DFT results

r2SCAN with HSE06 band edges predicts that a beryllium-on-magnesium antisite (Be_Mg) in MgBeS2 (I-42d) has a number of unpaired electrons (q = +2) of 0.00, a number of unpaired electrons (q = +1) of 1 and a number of unpaired electrons (q = 0) of 0.00.
r2SCAN with HSE06 band edges gives the oxygen vacancy (V_O) in Mg2Pt3O8 (C2/m) (site 4i at 0.1 0 0.36) (remark: further charges may be stable) a number of unpaired electrons (q = 0) of 0.00 and a number of unpaired electrons (q = -1) of 1.
r2SCAN+rVV10 with HSE06 band edges gives a native tellurium interstitial (Te_i) in ordered MgTe0.5S0.5 (P3m1) a number of unpaired electrons (q = +2) of 0.00, a number of unpaired electrons (q = +1) of 1, a number of unpaired electrons (q = 0) of 0.00, a number of unpaired electrons (q = -1) of 1 and a number of unpaired electrons (q = -2) of 0.00.
r2SCAN+rVV10 with HSE06 band edges predicts that a phosphorus-for-selenium substitution (P_Se) in zirconium triselenide (ZrSe3) (P2_1/m) (site 2e at 0.04 0.25 0.83) has a number of unpaired electrons (q = 0) of 1 and a number of unpaired electrons (q = -1) of 0.00.
r2SCAN with HSE06 band edges gives a native barium interstitial (Ba_i) in BaZn2(PO4)2 (P2_1/c) (remark: further charges may be stable) a number of unpaired electrons (q = +2) of 0.00 and a number of unpaired electrons (q = +1) of 1.
r2SCAN with HSE06 band edges predicts that a fluorine-for-oxygen substitution (F_O) in scheelite lutetium niobate has a number of unpaired electrons (q = +1) of 0.00 and a number of unpaired electrons (q = 0) of 1.
r2SCAN+rVV10 with HSE06 band edges predicts that a native arsenic interstitial (As_i) in wurtzite indium arsenide has a number of unpaired electrons (q = +1) of 0.00 and a number of unpaired electrons (q = 0) of 1.
r2SCAN with HSE06 band edges predicts that F on O's site in ZnZrNb2O8 (P2) (site 2e at 0.28 0.8 0.81) has a number of unpaired electrons (q = +1) of 0.00, a number of unpaired electrons (q = 0) of 1 and a number of unpaired electrons (q = -1) of 0.00.